{"compound": "HfTi2GeO8", "space_group": "C222", "system": "neutral O vacancy (next to 1 Ge, 1 Hf and 1 Ti), 36-atom host supercell, chemical potentials taken from the elemental phases", "method": "PBE", "remark": "doubtful: it includes the strain energy of another functional's geometry", "formation energy [eV]": 4.2}
{"compound": "Ge2SbGaTe5", "space_group": "P3m1", "system": "neutral Sb-on-Te antisite (next to 3 Ga), 36-atom cell, from the pure elements", "method": "rev-vdW-DF2", "formation energy [eV]": 0.6}
{"compound": "NiAl2", "space_group": "P-3m1", "system": "neutral Al vacancy, 27-atom cell, Ni-rich", "method": "PBEsol", "formation energy [eV]": 1.3}
{"compound": "Ge5Si", "space_group": "Imm2", "system": "neutral Si antisite on the Ge site (next to 2 Ge and 2 Si), -0.75% biaxial (001) strain, 54-atom supercell, Ge-rich conditions", "method": "PET-MAD-S 1.6 (machine-learned potential)", "formation energy [eV]": 0.0}
{"compound": "w-BN", "system": "neutral N antisite on the B site, N-rich environment, 36 atoms per supercell", "method": "SevenNet-l3i5 (machine-learned potential)", "formation energy [eV]": 4.8}
{"compound": "Ga4AlAs4Sb", "space_group": "P1", "system": "neutral Sb-on-Ga antisite (site 1 of 4), 30-atom cell, from the pure elements", "method": "SevenNet-0 (machine-learned potential)", "formation energy [eV]": 1.3}
{"compound": "Mo2SSe2Te", "space_group": "P3m1", "system": "neutral Te antisite on the Mo site (next to 3 S and 3 Se), 24-atom host supercell, chemical potentials taken from the elemental phases", "method": "PBE", "remark": "doubtful: it includes the strain energy of another functional's geometry", "formation energy [eV]": 5.8}
{"compound": "CoPdNi", "space_group": "P3m1", "system": "neutral Ni vacancy, 27-atom host supercell, chemical potentials taken from the elemental phases", "method": "PET-OMat-S (machine-learned potential)", "formation energy [eV]": 1.6}
{"compound": "TaSiCSn", "space_group": "Pmm2", "system": "neutral Si-on-C antisite, 32-atom cell, from the pure elements", "method": "PBE", "formation energy [eV]": -4.0}
{"compound": "BiSbTe3", "system": "neutral Te vacancy (next to 1 Bi and 2 Sb) in a sheet, 20-atom host supercell, chemical potentials taken from the elemental phases", "method": "PBEsol", "formation energy [eV]": 1.3}
{"compound": "Pt2GeSi", "space_group": "Pmc2_1", "system": "neutral Si antisite on the Pt site (next to 2 Ge, 4 Pt and 4 Si), 32-atom host supercell, chemical potentials taken from the elemental phases", "method": "r2SCAN", "remark": "doubtful: it includes the strain energy of another functional's geometry", "formation energy [eV]": 3.1}
{"compound": "NiAl7", "space_group": "P-1", "system": "neutral Al vacancy (next to 11 Al and 1 Ni), Ni-rich environment, 32 atoms per supercell", "method": "MACE-MPA-0 (machine-learned potential)", "formation energy [eV]": 0.2}
{"compound": "TaC", "space_group": "P3m1", "system": "neutral Ta interstitial, C-rich environment, 30 atoms per supercell", "method": "PBE", "formation energy [eV]": 1.4}
{"compound": "Mg6AuAg", "space_group": "P4/mmm", "system": "neutral Au vacancy, 32-atom host supercell, chemical potentials taken from the elemental phases", "method": "PET-OMat-S (machine-learned potential)", "formation energy [eV]": 2.2}
{"compound": "V", "space_group": "Im-3m", "system": "neutral V interstitial, 32-atom cell, from the pure elements", "method": "EAM (force field)", "formation energy [eV]": 4.1}
{"compound": "Zr3GeO8", "space_group": "I-42m", "system": "neutral Zr vacancy (8-fold site), 24-atom host supercell, chemical potentials taken from the elemental phases", "method": "PBE", "formation energy [eV]": 16.6}
{"compound": "ZrBr3", "space_group": "P6_3/mcm", "system": "neutral Zr vacancy, Zr-rich environment, 24 atoms per supercell", "method": "LDA", "formation energy [eV]": 1.8}
{"compound": "Li5Sn2", "space_group": "R-3m", "system": "neutral Sn vacancy, Sn-rich environment, 28 atoms per supercell", "method": "MACE-MPA-0 (machine-learned potential)", "formation energy [eV]": 1.5}
{"compound": "In2AlSb2As", "space_group": "P3m1", "system": "neutral O interstitial, 24-atom cell, from the pure elements", "method": "PBEsol", "formation energy [eV]": -2.2}
{"compound": "1T-TiSe2", "system": "neutral interstitial F, 27-atom host supercell, chemical potentials taken from the elemental phases", "method": "r2SCAN+D3(BJ)", "formation energy [eV]": -1.3}
{"compound": "Li2AgIn", "space_group": "F-43m", "system": "neutral Li vacancy (next to 4 In and 4 Li), 32-atom host supercell, chemical potentials taken from the elemental phases", "method": "PBEsol", "formation energy [eV]": 1.0}
{"compound": "Mg2Zn5O7", "space_group": "R3m", "system": "neutral Li interstitial, 42-atom cell, from the pure elements", "method": "r2SCAN+D4", "formation energy [eV]": -0.1}
{"compound": "D023 ZrAl3", "system": "neutral Al vacancy (site 2 of 3), Al-rich environment, 40 atoms per supercell", "method": "LDA", "remark": "doubtful: it includes the strain energy of another functional's geometry", "formation energy [eV]": 2.5}
{"compound": "Al3AsSb2", "space_group": "Cm", "system": "neutral Sb vacancy, 30-atom cell, from the pure elements", "method": "MACE-MPA-0 (machine-learned potential)", "formation energy [eV]": 2.8}